DFT results

polar orthorhombic (Pca21) Hf0.5Zr0.5O2 with Ba on 3.12% of the cation sites and compensating vacancies on 1.56% of the O sites, clamped to the polar phase's (001) plane at +2% biaxial strain, in its own lowest orientation, one quasi-random Zr16Hf15BaO63 cell / HSE06 on r2SCAN+rVV10 geometries (remark: not checked against measurements) / total energy relative to the ferroelectric orthorhombic (Pca2_1) film -14.0 meV per formula unit
antipolar orthorhombic ZrO2 (Pbca) with 3.12% N substitution on the anion sublattice and 1.56% compensating vacancies on the O sublattice, epitaxially matched to polar-phase (111) at +2% in-plane biaxial strain, oriented to minimize its own energy, Zr32O61N2 cell / r2SCAN+rVV10 (remark: not checked against measurements) / total energy relative to the ferroelectric orthorhombic (Pca2_1) film -3.0 meV per formula unit
tetragonal (P42/nmc) HfO2 with Er on 6.25% of the cation sites and compensating vacancies on 1.56% of the O sites, clamped to the polar phase's (111) plane at +2% biaxial strain, in its own lowest orientation, one quasi-random Hf30Er2O63 cell / DFT-PBEsol (remark: the same calculation in r2SCAN+rVV10 missed its lab check; the tetragonal cell is distorted, and is tetragonal only on average) / total energy relative to the ferroelectric orthorhombic (Pca2_1) film 10.0 meV per formula unit
antipolar orthorhombic (Pbca) ZrO2 with La on 6.25% of the cation sites and compensating vacancies on 1.56% of the O sites, clamped to the polar phase's (111) plane at -2% biaxial strain, in its own lowest orientation, one quasi-random Zr30La2O63 cell / DFT-r2SCAN (remark: not checked against measurements) / total energy relative to the ferroelectric orthorhombic (Pca2_1) film 0.9 meV per formula unit
Sr-doped tetragonal (P42/nmc) Hf0.5Zr0.5O2 with Sr on 3.12% of cation sites and compensating vacancies on 1.56% of O sites, epitaxially strained to the (111) plane of the polar phase at -3% biaxial strain, in its own lowest-energy orientation, single Zr16Hf15SrO63 SQS / DFT-r2SCAN (remark: the same calculation in r2SCAN+rVV10 missed its lab check; the tetragonal cell is distorted, and is tetragonal only on average) / total energy relative to the ferroelectric orthorhombic (Pca2_1) film -14.7 meV per formula unit
P42/nmc-phase ZrO2 (tetragonal), εxx = εyy = -1% referred to the polar phase's (101) plane, this phase's own lowest-energy orientation / DFT-r2SCAN (remark: the same calculation in r2SCAN+rVV10 missed its lab check) / total energy relative to the ferroelectric orthorhombic (Pca2_1) film 32.0 meV per formula unit
Sc-doped tetragonal (P42/nmc) ZrO2 with Sc on 12.5% of cation sites and compensating vacancies on 3.12% of O sites, epitaxially strained to the (111) plane of the polar phase at 0% biaxial strain, in its own lowest-energy orientation, single Zr28Sc4O62 SQS / DFT-r2SCAN (remark: the same calculation in r2SCAN+rVV10 missed its lab check; the polar phase is strongly distorted) / total energy relative to the ferroelectric orthorhombic (Pca2_1) film -3.6 meV per formula unit
Sr-doped tetragonal (P42/nmc) ZrO2 with Sr on 6.25% of cation sites and compensating vacancies on 3.12% of O sites, epitaxially strained to the (111) plane of the polar phase at -2% biaxial strain, in its own lowest-energy orientation, single Zr30Sr2O62 SQS / r2SCAN+rVV10 (remark: this method missed its lab check) / total energy relative to the ferroelectric orthorhombic (Pca2_1) film -29.7 meV per formula unit